Simulation summary

Formula & Symmetry & Theory & Remark & Formation energy [eV/atom] \\
\hline
AlYB$_2$N$_4$ & R3m, #160 & vdW-DF-C09 & doubtful: it includes the strain energy of another functional's geometry & -0.98 \\
TaGaCd$_2$As$_4$ & Pmm2, #25 & r2SCAN meta-GGA & - & -0.15 \\
Sr3HfTi2O9 & P-3m1 & optB86b-vdW & doubtful: it includes the strain energy of another functional's geometry & -3.47 \\
hafnium(IV) telluride (HfTe$_2$) & P$\bar{3}$m1, #164 & SevenNet-0 (machine-learned potential) & - & -0.84 \\
Nb$_3$HfO$_8$ & Pmmm, #47 & vdW-DF-C09 & doubtful: it includes the strain energy of another functional's geometry & -3.00 \\
SnTiSrPbO$_6$ & P4/mmm, #123 & GGA-PBEsol & - & -2.35 \\
NiPtFe$_2$ & Pmm2, #25 & GGA-PBE & doubtful: it includes the strain energy of another functional's geometry & -0.13 \\
In$_2$AgPdBa & I4mm, #107 & SevenNet-0 (machine-learned potential) & - & -0.46 \\
Zn$_2$MgO$_3$ & P3m1, #156 & GGA-PBEsol & - & -1.85 \\
NbWCN & R3m, #160 & MACE-MPA-0 (machine-learned potential) & - & -0.44 \\
Mo2S3Te & Imm2 & PBE+D3(BJ) & - & -0.79 \\
SnPbBa$_2$O$_6$ & Fm$\bar{3}$m, #225 & RPBE & - & -1.76 \\
NbScMg$_2$O$_6$ & P4/mmm, #123 & MACE-MPA-0 (machine-learned potential) & - & -2.51 \\
CuH$_4$VO$_4$ & P$\bar{1}$, #2 & rVV10 & - & -1.24 \\
GeSSe & P3m1, #156 & PBE+D3(BJ) & - & -0.26 \\
Hg$_3$PO$_4$Cl & P2$_1$3, #198 & DFT-LDA & doubtful: it includes the strain energy of another functional's geometry & -1.38 \\